Calculated properties

With PBEsol+DMFT, we obtain for palladium incorporated on the lithium sublattice (3-fold site) in Li2O (Pnma, no. 62) (12.5% Pd) a largest persistent d-electron local moment in the paramagnet of 0.821 μ_B and a largest instantaneous d-shell magnetic moment of 0.971 μ_B. With PBEsol+DMFT, we obtain for indium incorporated on the germanium sublattice in Mn6Ge2P (P-62m, no. 189) (1 in 6) a largest persistent d-electron local moment in the paramagnet of 2.723 μ_B and a largest instantaneous d-shell magnetic moment of 3.080 μ_B. Calculations on a neutral O interstitial in ZrMnZn4 (F-43m) (24-atom cell) with PBEsol+DMFT yield a largest persistent d-electron local moment in the paramagnet of 2.457 μ_B and a largest instantaneous d-shell magnetic moment of 2.975 μ_B. Calculations on the (100) surface of Co3NiSiGe (Pmn21) (3.7 Å film) with PBEsol+DMFT yield a largest persistent d-electron local moment in the paramagnet of 0.788 μ_B, a largest instantaneous d-shell magnetic moment of 1.562 μ_B and a m*/m_band of 2.232. Calculations on HfMn2O3 (P-62c, no. 190) with PBEsol+DMFT yield a largest persistent d-electron local moment in the paramagnet of 4.531 μ_B and a largest instantaneous d-shell magnetic moment of 4.585 μ_B. Calculations on a neutral vacancy on the vanadium sublattice in Hf2VS4Se2 (P-3m1, no. 164) (36-atom cell) with PBEsol+DMFT yield a largest persistent d-electron local moment in the paramagnet of 0.433 μ_B and a largest instantaneous d-shell magnetic moment of 1.829 μ_B. With PBEsol+DMFT, we obtain for Ti2VIr (Fm-3m, no. 225) a largest persistent d-electron local moment in the paramagnet of 1.283 μ_B, a largest instantaneous d-shell magnetic moment of 2.236 μ_B and a m*/m_band of 2.015. With PBEsol+DMFT, we obtain for MnFe4Al3 (P4/mmm, no. 123) a largest persistent d-electron local moment in the paramagnet of 1.753 μ_B, a largest instantaneous d-shell magnetic moment of 2.522 μ_B and a m*/m_band of 2.477. With PBEsol+DMFT, we obtain for Cl substituting for Se in CsCrSe2 (R-3m) (1 in 14) a largest persistent d-electron local moment in the paramagnet of 3.625 μ_B and a largest instantaneous d-shell magnetic moment of 3.778 μ_B. Calculations on cobalt incorporated on the zinc sublattice in chalcopyrite ZnSiAs2 (1 in 8) with PBEsol+DMFT yield a largest persistent d-electron local moment in the paramagnet of 2.726 μ_B and a largest instantaneous d-shell magnetic moment of 2.803 μ_B. Calculations on a (100)-oriented Ni3GeSe4 surface (I-42m, no. 121) (5.4 Å film) with PBEsol+DMFT yield a largest persistent d-electron local moment in the paramagnet of 0.294 μ_B, a largest instantaneous d-shell magnetic moment of 1.065 μ_B and a m*/m_band of 1.489. Calculations on a (100)-oriented MnCu4S5 surface (I-4, no. 82) (12.1 Å film) with PBEsol+DMFT yield a largest persistent d-electron local moment in the paramagnet of 2.059 μ_B and a largest instantaneous d-shell magnetic moment of 2.691 μ_B.